crystal, space group, system, method, remark, result, lab value
ZnV2O6, C2, -, AM05, doubtful: it includes the strain energy of another functional's geometry, heat of formation -2.1 eV atom⁻¹, -
tetragonal Ba₄Cd₄SiGe₃, I4mm, -, DFT-HSE06, -, heat of formation -0.5 eV atom⁻¹, -
ZnSnAsSb, R3m, -, DFT-HSE06, -, calculated bandgap energy 0.5 eV, -
tetragonal Tl₂SBr₂Cl₄, I4/mmm, -, LC-ωPBE, -, elastic-constant Debye temperature TD 141.8 K, -
monoclinic BiGaO₃, Cm, -, DFT-HSE06, -, heat of formation -1.5 eV atom⁻¹, -
rhombohedral ScI₃, R-3, -, DD-RSH-CAM, -, calculated Eg^dir 4.133 eV, -
monoclinic La₄Te₂Se₂HF₃, Cm, -, PET-MAD-S 1.6 (machine-learned potential), -, isotropic aggregate VS 2.433 km s⁻¹; elastic-constant Debye temperature TD 285.7 K, -
rhombohedral MgHg₄S₃Te₂, R3m, -, DFT-PBEsol, -, cell volume per atom 29 A^3/atom, -
Ni2CuSn, I4/mmm, -2% biaxial strain in the (001) plane, DFT-PBEsol, without LO-TO splitting, maximum zone-center phonon frequency (no LO-TO splitting) 250 cm-1, -
InGaAlN3, P63mc, -, r2SCAN+D4, doubtful: it includes the strain energy of another functional's geometry, heat of formation -0.7 eV atom⁻¹, -
orthorhombic BaCO₃, Imm2, -, DFT (LDA), -, heat of formation -2.6 eV atom⁻¹, "BaCO3 (witherite, Pnma): formation enthalpy -284.2 kcal/mol (298 K)"
orthorhombic SrHN, Cmcm, -, PET-MAD-S 1.6 (machine-learned potential), -, cell volume per atom 15 A^3/atom, -
orthorhombic KCaBr₃, Cmcm, -2.25% (001) biaxial strain, DFT-r2SCAN, -, wavenumber of the lowest-lying optical phonon at the Brillouin zone centre (negative if imaginary) 42.97 cm-1, -
trigonal GeSi₆C, P3m1, +1.5% (0001) biaxial strain, DFT-r2SCAN, -, DOS near EF (about ±0.2 eV) 0.055 states/eV per atom; strain-induced change in total energy 5.671 meV per atom; average in-plane stress (tensile positive) 3.304 GPa, -
tetragonal Mg₅ZnO₆, P4/mmm, -, DFT-HSE06, -, calculated Eg^dir 5.533 eV, -
cubic WFe₂, Fd-3m, -, DFT-PBEsol, -, wavenumber of the lowest-lying optical phonon at the Brillouin zone centre (negative if imaginary) 86.69 cm-1, -
SrZrF6, P312, -, MS2, doubtful: it includes the strain energy of another functional's geometry, heat of formation -3.8 eV atom⁻¹, -
CdSe, Fm-3m, "+2% biaxial strain in the (001) plane, other dimensions held", PET-OMat-S (machine-learned potential), -, wavenumber of the lowest-lying optical phonon at the Brillouin zone centre (negative if imaginary) 41.69 cm-1, -
monoclinic NaLiHg₂I₆, Cm, -, PET-OMat-S (machine-learned potential), -, bulk modulus K 9 GPa, -
tetragonal ZnNi₂In, P4/mmm, -, HSEsol, -, cell volume per atom 13 A^3/atom, -
orthorhombic ScAsO₄, Cmmm, -, DFT-r2SCAN, doubtful: two programs disagree under PBEsol, average lattice thermal conductivity at 300 K 22.25 W/mK; Tr(κL)/3 at 300 K with zero isotopic mass variance 22.27 W/mK, -
rhombohedral BaPbI, R-3m, -, rev-vdW-DF2, -, heat of formation -1.3 eV atom⁻¹, -
Pt5AlGa, P4/mmm, -, MS-PBEl, -, cell volume per atom 15 A^3/atom, -
orthorhombic K₂Mg₃SnP₄, C222, -, PET-OMat-S (machine-learned potential), -, cell volume per atom 26 A^3/atom, -
cubic Co₂AlSi, Fm-3m, +0.8% (110) biaxial strain, DFT-HSE06, without LO-TO splitting, maximum zone-center phonon frequency (no LO-TO splitting) 374 cm-1, -
tetragonal MoNi₆Zn, P4/mmm, -, DFT-PBEsol, without LO-TO splitting, maximum zone-center phonon frequency (no LO-TO splitting) 290 cm-1, -
In3AlP3Sb, Pmm2, +2% biaxial strain in the (100) plane, PET-OMat-S+D3(BJ) (machine-learned potential), -, wavenumber of the lowest-lying optical phonon at the Brillouin zone centre (negative if imaginary) 58.92 cm-1, -
tetragonal MgB₂GeN₄, I-42m, -, DFT-PBEsol, -, wavenumber of the lowest-lying optical phonon at the Brillouin zone centre (negative if imaginary) 313.0 cm-1; average ε∞ 5.376; direction-averaged n(0) 2.318; double refraction (ne − no) 0.098, -
rhombohedral Li₅Br₄F, R-3m, -, AM05, -, reciprocal of the direction-averaged inverse hole effective mass 1.111 m0, -
tetragonal Mg₄GeSe₅, I4/m, "+1.5% (001) biaxial strain, out-of-plane dimension fixed", DFT-r2SCAN, "doubtful: the k-points may have missed a band edge, or a crossing of bands", calculated bandgap energy 1.4 eV, -
cubic Ta₂TiIr, Fm-3m, -, DFT-HSE06, -, DOS near EF (about ±0.2 eV) 0.559 states/eV per atom; average Fermi velocity 4.583 10⁵ m/s; modulus of rigidity (Hill average) 70.80 GPa; polycrystalline Young's modulus (Hill) 193.3 GPa; C11 348.1 GPa; C12 184.4 GPa, -
NbCuSe2, P63mc, -, DFT-PBEsol, -, cell volume per atom 18 A^3/atom, -